DFT results

* Heusler InPd₂Er: BEEF-vdW DOS within ~0.2 eV of EF 2.130 states/eV per atom, average Fermi velocity 1.908 10⁵ m/s, spin polarisation in the vicinity of the Fermi level -75.96 %, maximum spin magnetic moment on a single atom 2.550 Bohr magnetons
* Hf2Co2Au [P4/mbm], (100) surface, 6.9 Å film: hybrid DFT (HSE06) (remark: doubtful) DOS within ~0.2 eV of EF 0.805 states/eV per atom